Simulation summary

compound, space group, system, theory, result
monoclinic Hg3Mg3Se5S, "Cm, monoclinic", +1% biaxial strain in the (001) plane, PBE, a 7.554 Å; lattice constant b 13.09 Å; c-axis lattice parameter 7.350 Å; density 5.358 g/cc; mean distance to the closest neighbouring atom 2.586 Å; shortest bond length from Mg to its first coordination sphere 2.479 Å
WMoS2Se2, Pm, -4.5% biaxial strain in the (001) plane, PBE+D3(BJ), a 5.325 Å; lattice constant b 3.074 Å; c-axis lattice parameter 6.558 Å; density 8.068 g/cc; mean distance to the closest neighbouring atom 2.420 Å; shortest bond length from W to its first coordination sphere 2.376 Å
tetragonal InTlClBr, "P4mm, tetragonal", +2% uniaxial strain along [001], PBE, a 3.965 Å; c-axis lattice parameter 8.178 Å; density 5.612 g/cc; mean distance to the closest neighbouring atom 3.252 Å; shortest bond length from Cl to its first coordination sphere 3.211 Å; first-shell Cl bond distance (max.) 4.093 Å
orthorhombic VTi3Si2Ge2, "Pmmm, orthorhombic", -, r2SCAN, a 3.579 Å; lattice constant b 4.435 Å; c-axis lattice parameter 7.463 Å; density 5.550 g/cc; mean distance to the closest neighbouring atom 2.574 Å; shortest bond length from V to its first coordination sphere 2.551 Å